TiTa2Ru3 (#123) by GGA-PBE => average volume per atom 15.5 A^3/atom